[r²SCAN] BaCuBi (I41md), (110) facet, 6.6 Å film: theoretical lowest direct band-gap energy E_dir = 0.741 eV